First-principles data

With r²SCAN, we obtain for Mn3Co (No. 2) an elastic tensor component C45 of 38.0 GPa, an elastic tensor component C46 of -2.6 GPa and an elastic tensor component C56 of 12.8 GPa. With r²SCAN+U, we obtain for sarcopside-type Ni3(PO4)2 (P21/c) an elastic tensor component C44 of 75.1 GPa, an elastic tensor component C55 of 67.6 GPa, an elastic tensor component C66 of 58.8 GPa, an elastic tensor component C15 of -27.8 GPa, an elastic tensor component C25 of -16.6 GPa and an elastic tensor component C35 of -23.2 GPa. Calculations on C16H24Mn2N2O10 (No. 2) with r²SCAN+rVV10 yield an elastic tensor component C45 of 3.9 GPa, an elastic tensor component C46 of 2.2 GPa and an elastic tensor component C56 of 2.6 GPa. With r²SCAN, we obtain for Sr2Cu3AgSn4 (P-4m2) an elastic tensor component C11 of 99.9 GPa, an elastic tensor component C12 of 39.3 GPa, an elastic tensor component C13 of 51.3 GPa, an elastic tensor component C33 of 102 GPa and an elastic tensor component C66 of 27.5 GPa.